{"formula": "Nb4ZnSi", "sg": "P4/mcc", "case": "(101) surface, 7.8 Å film", "xc": "hybrid DFT (HSE06)", "density of states within about 0.2 eV of the Fermi level [states/eV per atom]": 0.573}